First-principles data

r²SCAN+rVV10 gives Ag2HgSnSe3S (Cm) a band gap pressure coefficient of 71.4 meV/GPa, a computed band gap volume deformation potential of -2.97 eV, a computed dE_g^dir/d ln V of -2.97 eV and a K of 41.6 GPa.
DFT (r2SCAN) predicts that Y2Ni3RuSi4 (P-4m2) has an atomic volume of 15.0 Å^3/atom.
r²SCAN+rVV10 predicts that CsCo2Se3 (Cmcm) has an abs(C_Q) for Co of 33.1 MHz and a frequency of the uppermost Co NQR line of 6.57 MHz.
r²SCAN+rVV10 predicts that Rb2UTe2Se (C2/m) has a formation energy per atom of -1.33 eV atom⁻¹.
DFT (r2SCAN) gives Ac₂O₃ (P-3m1) a B/G ratio of 2.69, a v_l of 4.21 km s⁻¹, a shear sound velocity of 2.10 km s⁻¹, an average elastic wave velocity v_m of 2.35 km s⁻¹, a Debye temperature θ_D of 266 K and a minimum lattice thermal conductivity of 0.67 W/mK.
DFT (r2SCAN) gives SrMg9Zn2 (I41/amd) a mean Sr Bader volume of 23.6 Å3, a mean Mg Bader volume of 14.7 Å3 and a mean Zn Bader volume of 55.9 Å3.
DFT (r2SCAN) gives BeRb₂GeO₄ (Fddd) a conduction-band effective mass of 0.45 m_e.
DFT (r2SCAN) predicts that CsTl2(CO3)2 (P-1) has a V_zz at the Cs nucleus of -7.66 ×10²¹ V/m², an asymmetry parameter of the electric field gradient at Cs of 0.77, an abs(C_Q) for Cs of 0.636 MHz, a frequency of the uppermost Cs NQR line of 0.128 MHz, a V_zz at the Tl nucleus of 16.7 ×10²¹ V/m² and an asymmetry parameter of the electric field gradient at Tl of 0.89.
DFT (r2SCAN) predicts that FeCoPt (Imm2) has a net spin moment of 1.80 μ_B/atom.
DFT (r2SCAN) predicts that Au₉Mg₂ (C2/m) has a V_zz at the Mg nucleus of -0.07 ×10²¹ V/m², an asymmetry parameter of the electric field gradient at Mg of 0.55, an abs(C_Q) for Mg of 0.354 MHz and a frequency of the uppermost Mg NQR line of 0.101 MHz.
DFT (r2SCAN) gives K2LuIrO6 (Fm-3m) a nearest-neighbour bond length d(Ir–O) of 1.89 Å, a nearest-neighbour bond length d(Lu–O) of 2.18 Å and a nearest-neighbour bond length d(K–O) of 2.88 Å.
DFT (r2SCAN) predicts that CoTiZr (Imma) has a Weiss temperature of -23 K.
DFT (r2SCAN) predicts that Rh₂NbLaSb₂ (Pmn2₁) has a convex hull distance ΔE_hull of 31 meV per atom, a cohesive energy (E_coh) of 5.28 eV atom⁻¹, a calculated density of 8.31 g/cm3 and a heat of formation with spin-orbit effects included of -0.884 eV atom⁻¹.
DFT (r2SCAN) predicts that Al₂Pd₅Ba (Immm) has a volume-normalized absorption cross section of a small nanosphere in water (400–700 nm) of 16 μm²/μm³ and a volume-normalized absorption cross section of a small nanosphere in water (700–1350 nm) of 5.7 μm²/μm³.
r²SCAN+rVV10 predicts that Tb₂LaTl₃Te₆ (C2/m) (remark: 4f levels left out) has a convex hull distance ΔE_hull of 3 meV per atom, a calculated density of 7.21 g/cm3 and a heat of formation with spin-orbit effects included of -1.229 eV atom⁻¹.
DFT (r2SCAN) predicts that Li2CePN (I4/mcm) has a formation energy per atom of -1.15 eV atom⁻¹.
DFT (r2SCAN) gives Al₁₀Ir₂Y (Cmcm) an unscreened Drude ħω_p of 2.73 eV, a smallest principal value of unscreened ħω_p of 2.36 eV, an energy of the lowest plasmon mode of 17.39 eV, a solar absorptance of an opaque sample of 40 %, a VLT (10 nm film) of 14 % and a hyperbolic bandwidth of 0.00 eV.
DFT (r2SCAN) predicts that PtFeSrO₆ (P312) has a mean Sr Bader volume of 17.6 Å3, a mean Fe Bader volume of 6.2 Å3, a mean Pt Bader volume of 12.1 Å3 and a mean O Bader volume of 13.9 Å3.
DFT (r2SCAN) gives PaLi₂GeSe₄ (P2/m) a Pa local moment of 0.81 μ_B.
DFT (r2SCAN) predicts that Nb₇Te₆ (P-1) has an atomic volume of 23.8 Å^3/atom.
DFT (r2SCAN) gives Y₄SiSe₃ (Cmmm) a ρλ figure of merit along the worst transport axis of 21.5 ×10⁻¹⁶ Ω m².
DFT (r2SCAN) gives Au₈Hf (I4/mmm) a ρλ figure of merit along the worst transport axis of 15.2 ×10⁻¹⁶ Ω m².
DFT (r2SCAN) gives Cu3Ag (P4/mmm) a shear modulus G of 38.9 GPa, a Young's modulus of 107 GPa, a negative ratio of transverse to axial strain of 0.37, a calculated density of 9.58 g/cm3, a K of 141 GPa and an elastic anisotropy index Aᵁ of 4.1.
DFT (r2SCAN) predicts that Al₂Sr₃Ge₂ (Immm) has an ε_2^inter(3 eV) of 13 and an ε_2^inter(5 eV) of 5.3.
r²SCAN+U predicts that KFe2Al3Si2O10(OH)2 (P1) has a formation energy per atom of -2.65 eV atom⁻¹.
DFT (r2SCAN) predicts that ordered Hf₁.₅Zr₀.₅Ru (P4/mmm) has a shear modulus G of 82.1 GPa, a Young's modulus of 208 GPa, a negative ratio of transverse to axial strain of 0.27, a calculated density of 12.3 g/cm3, a K of 148 GPa and an elastic anisotropy index Aᵁ of 0.21.
r²SCAN+rVV10 gives KAsSe₂ (Cc) a B/G ratio of 1.59, a v_l of 2.70 km s⁻¹, a shear sound velocity of 1.58 km s⁻¹, an average elastic wave velocity v_m of 1.75 km s⁻¹, a Debye temperature θ_D of 167 K and a minimum lattice thermal conductivity of 0.34 W/mK.
DFT (r2SCAN) gives Lu2CuB4O10 (P21/c) a magnetic polarization J of 0.078 T.
DFT (r2SCAN) predicts that Zn₄Rh₅Hf (P4/mmm) has a partial DOS of Hf 5d states at E_F per eV and Hf atom of 0.24, a partial DOS of Rh 4d states at E_F per eV and Rh atom of 0.49 and a partial DOS of Zn 3d states at E_F per eV and Zn atom of 0.016.
r²SCAN+U gives V₂NbSrO₈ (P-3m1) a partial DOS of Sr 4d states at E_F per eV and Sr atom of 0.011, a partial DOS of Nb 4d states at E_F per eV and Nb atom of 0.56, a partial DOS of V 3d states at E_F per eV and V atom of 0.45 and a partial DOS of O 2p states at E_F per eV and O atom of 0.039.
r²SCAN+rVV10 shifted to the HSE06 gap predicts that Sn₂NaIBr₄ (C2/m) has an absorption threshold for vertical transitions at α = 1 μm⁻¹ of 3.08 eV, a computed onset energy in excess of the band gap E_g of 0.16 eV, an absorption threshold for vertical transitions at α = 10 μm⁻¹ of 3.33 eV, a direct absorption coefficient at 589 nm of 0.00 per μm and an ideal PCE at 0.5 μm absorber thickness (direct transitions only) of 4.1 %.
r²SCAN+rVV10 shifted to the HSE06 gap predicts that C₁₂H₈O₄Pb (C2/c) has an index of refraction along c at a wavelength of 589 nm of 1.77, a refractive index along the b axis at 589 nm of 2.12 and a RI (589 nm, ⊥ bc plane) of 2.73.